First-principles data

r2SCAN predicts that V4Mn5Al (space group P4/mmm) has an imaginary part of the interband dielectric function at 3 eV of 22 and an imaginary part of the interband dielectric function at 5 eV of 9.3.
r2SCAN+rVV10 predicts that Ca2PtGa (space group R3m) has an imaginary part of the interband dielectric function at 0.5 eV of 91, an imaginary part of the interband dielectric function at 0.75 eV of 25, an imaginary part of the interband dielectric function at 1 eV of 11, an imaginary part of the interband dielectric function at 1.25 eV of 9.9, an imaginary part of the interband dielectric function at 1.5 eV of 8.2 and an imaginary part of the interband dielectric function at 2 eV of 6.5.
r2SCAN gives BaRhSn (space group P2_1/c) an imaginary part of the interband dielectric function at 0.5 eV of 46, an imaginary part of the interband dielectric function at 0.75 eV of 31, an imaginary part of the interband dielectric function at 1 eV of 19, an imaginary part of the interband dielectric function at 1.25 eV of 16, an imaginary part of the interband dielectric function at 1.5 eV of 18 and an imaginary part of the interband dielectric function at 2 eV of 12.
r2SCAN predicts that BaCuF6 (space group R-3m) has an imaginary part of the interband dielectric function at 0.5 eV of 1.8, an imaginary part of the interband dielectric function at 0.75 eV of 0.00, an imaginary part of the interband dielectric function at 1 eV of 0.02, an imaginary part of the interband dielectric function at 1.25 eV of 0.77, an imaginary part of the interband dielectric function at 1.5 eV of 3.8 and an imaginary part of the interband dielectric function at 2 eV of 0.99.
r2SCAN gives La4ZnAl3 (space group R-3m) an imaginary part of the interband dielectric function at 0.5 eV of 25, an imaginary part of the interband dielectric function at 0.75 eV of 17, an imaginary part of the interband dielectric function at 1 eV of 31, an imaginary part of the interband dielectric function at 1.25 eV of 42, an imaginary part of the interband dielectric function at 1.5 eV of 38 and an imaginary part of the interband dielectric function at 2 eV of 23.
r2SCAN gives Sc2RhPd5 (space group Pbam) an imaginary part of the interband dielectric function at 0.5 eV of 47, an imaginary part of the interband dielectric function at 0.75 eV of 35, an imaginary part of the interband dielectric function at 1 eV of 17, an imaginary part of the interband dielectric function at 1.25 eV of 14, an imaginary part of the interband dielectric function at 1.5 eV of 18 and an imaginary part of the interband dielectric function at 2 eV of 19.
r2SCAN predicts that PdVS2 (space group R3m) has an imaginary part of the interband dielectric function at 3 eV of 20 and an imaginary part of the interband dielectric function at 5 eV of 6.2.
r2SCAN predicts that La2Pd3AuSn4 (space group P-4m2) has an imaginary part of the interband dielectric function at 0.5 eV of 41, an imaginary part of the interband dielectric function at 0.75 eV of 32, an imaginary part of the interband dielectric function at 1 eV of 21, an imaginary part of the interband dielectric function at 1.25 eV of 17, an imaginary part of the interband dielectric function at 1.5 eV of 16 and an imaginary part of the interband dielectric function at 2 eV of 15.
r2SCAN gives CaPdAgZn (space group R3m) an imaginary part of the interband dielectric function at 3 eV of 6.4 and an imaginary part of the interband dielectric function at 5 eV of 4.0.
r2SCAN gives Mg2Ag5Au (space group Pbam) an imaginary part of the interband dielectric function at 0.5 eV of 72, an imaginary part of the interband dielectric function at 0.75 eV of 20, an imaginary part of the interband dielectric function at 1 eV of 8.5, an imaginary part of the interband dielectric function at 1.25 eV of 4.6, an imaginary part of the interband dielectric function at 1.5 eV of 2.8 and an imaginary part of the interband dielectric function at 2 eV of 2.6.
r2SCAN gives SrRh2Sn2 (space group P4/nmm) an imaginary part of the interband dielectric function at 3 eV of 7.0 and an imaginary part of the interband dielectric function at 5 eV of 5.6.
r2SCAN predicts that Ti2VB6 (space group P6/mmm) has an imaginary part of the interband dielectric function at 3 eV of 13 and an imaginary part of the interband dielectric function at 5 eV of 9.1.